First-principles data

Compound  Space group  Case  Functional  Remark  Result
tetragonal CrCs2F5  P4/mmm  -  GW (G0W0 from r²SCAN)  -  calculated bandgap 6.49 eV
trigonal GaIn3N3Sb  P3m1  -  rev-vdW-DF2  -  formation energy per atom -0.02 eV/atom
monoclinic Pb3CaGe2O8  C2  -1% uniaxial deformation along [010]  r²SCAN+SOC  -  effective mass of electrons 1.27 mₑ
LaPt4Si  Cmmm  -  AM05  -  mean atomic volume 17.5 Å³/atom
orthorhombic Rb2GeSb2  Ibam  -  rSCAN  doubtful: it includes the strain energy of another functional's geometry  formation energy per atom -0.40 eV/atom
cubic SiC2N4  Pn-3m  +1.2% biaxial strain parallel to (111)  DFT (PBEsol)  -  mean atomic volume 21.1 Å³/atom
orthorhombic Zn4PdPtScLa  Amm2  -  PET-OMat-S (machine-learned potential)  -  lowest zone-centre optic mode frequency (negative when imaginary) 57.41 cm⁻¹
tetragonal GaNiPdMn  I-4m2  -1% biaxial strain parallel to (001)  SCAN  -  DOS within ~0.2 eV of EF 0.308 states/eV per atom; Fermi-surface average of vF 6.369 10⁵ m/s; spin polarization P close to the Fermi level 1.82 %; maximum local spin moment 3.776 Bohr magnetons
Ir3Ni2Cu  P3m1  on the lattice of Co3Ni2Cu  DFT (PBEsol)  -  average nearest-neighbor distance 2.405 Å; mean Ir-site bond distance (CN = 12) 2.486 Å
monoclinic Rb3SiTe3  C2/m  -  HSE06 hybrid DFT  -  calculated bandgap 2.59 eV
monoclinic C10H4Cl2N4Se4  P2_1/c  -  rVV10  -  lowest zone-centre optic mode frequency (negative when imaginary) 11.49 cm⁻¹
Hf7AlN2  Fm-3m  on the lattice of Ti7AlN2  PET-MAD-S 1.6 (machine-learned potential)  -  aggregate compressional wave velocity VP 5.783 km/s; polycrystalline shear wave velocity 2.916 km/s; Debye temperature ΘD from the average sound velocity 402.3 K